First-principles data

[r2SCAN-D4//ωB97X-D3(BJ)] gas-phase electron-impact dissociative ionization InClI2 + e⁻ → I⁺ + InClI + 2e⁻ (remark: not checked against measurements): thermodynamic threshold (T = 0 K) = 12.90 eV
[ωB97M-V//ωB97X-D3(BJ)] gas-phase ion-pair formation e⁻ + CF3CF=CH2 → CF3CFCH⁺ (rearranged) + H⁻ + e⁻, parent molecule: 2,3,3,3-tetrafluoropropene (remark: not checked against measurements): thermodynamic threshold (T = 0 K) = 11.89 eV
[ωB97M-V//ωB97X-D3(BJ)] reaction SiH3(OH)(g) + e⁻ → SiH2(OH)(g) + H⁻(g) (remark: not checked against measurements): thermodynamic threshold (T = 0 K) = 3.19 eV
[B2GP-PLYP-D3(BJ)//ωB97X-D3(BJ)] gas-phase dissociative electron attachment e⁻ + TeHMe → TeMe + H⁻ (remark: not checked against measurements): thermodynamic threshold (T = 0 K) = 2.08 eV
[ωB97M-V//ωB97X-D3(BJ)] the gas-phase dissociative ionization e⁻ + Ru(allyl)I(CO) → RuI(CO)⁺ + allyl + 2 e⁻ (remark: not checked against measurements): thermodynamic threshold (T = 0 K) = 11.27 eV
[r2SCAN-D4//ωB97X-D3(BJ)] gas-phase electron-impact dissociative ionization SiHF2Br + e⁻ → Br⁺ + SiHF2 + 2e⁻ (remark: not checked against measurements): thermodynamic threshold (T = 0 K) = 15.98 eV
[r2SCAN-D4//ωB97X-D3(BJ)] gas-phase ion-pair formation e⁻ + CoCp(CO) → CoCp⁻ + CO⁺ + e⁻ (remark: not checked against measurements; a structure keeps a stray imaginary mode): thermodynamic threshold (T = 0 K) = 15.43 eV
[PBE0-D3(BJ)//ωB97X-D3(BJ)] the gas-phase dissociative ionization e⁻ + HCHO → HCO⁺ + H + 2 e⁻ (remark: not checked against measurements): thermodynamic threshold (T = 0 K) = 12.01 eV
[ωB97M-V//ωB97X-D3(BJ)] gas-phase electron-impact dissociative ionization GaCl2(OSiH3) + e⁻ → SiH3O⁺ (rearranged) + GaCl2 + 2e⁻ (remark: not checked against measurements): thermodynamic threshold (T = 0 K) = 10.48 eV
[PBE0-D3(BJ)//ωB97X-D3(BJ)] gas-phase dissociative electron attachment e⁻ + Ni(CO)3(thf) → Ni(CO)2(thf)⁻ (as loosely held pieces) + CO, thf: tetrahydrofuran (remark: not checked against measurements; the double hybrid and the other functionals disagree): thermodynamic threshold (T = 0 K) = 0.84 eV
[ωB97M-V//ωB97X-D3(BJ)] reaction AlCl2(NCO)(g) + e⁻ → AlCl(NCO)(g) + Cl⁻(g) (remark: not checked against measurements): thermodynamic threshold (T = 0 K) = 1.52 eV
[B2GP-PLYP-D3(BJ)//ωB97X-D3(BJ)] gas-phase ion-pair formation e⁻ + ZnCl(dmae) → Zn(dmae)⁺ + Cl⁻ + e⁻, dmae: 2-dimethylaminoethoxo (remark: not checked against measurements): thermodynamic threshold (T = 0 K) = 7.69 eV